Simulation summary

Calculations on nickel incorporated on the titanium sublattice (Ni_Ti) in Pb₂ZrTiO₆ (space group R3m) with r²SCAN yield a Bader charge on Ni for defect charge state q = +2 of 1.59 e, a Bader charge on Ni for defect charge state q = 0 of 1.59 e, a Bader charge on Ni for defect charge state q = -1 of 1.48 e, a Bader charge on Ni for defect charge state q = -2 of 1.31 e and a Bader charge on Ni for defect charge state q = -4 of 0.46 e. Calculations on the added Ni atom (originally bonded to 4 Cl) carrying 1 NMe3 on NiCl₂ (101̄4) with one NiCl₂ unit added (periodic surface cell, 1.44 nm² in area) with r2SCAN+rVV10 yield a Bader atomic charge of Ni of 1.09 e, a Q_Bader(ligands, total) of 0.20 e, a Ni atom outward displacement of 0.69 angstrom, a shortest bond length between the Ni atom and the surface of 2.21 angstrom and a number of unbroken bonds between the Ni atom and the surface of 3.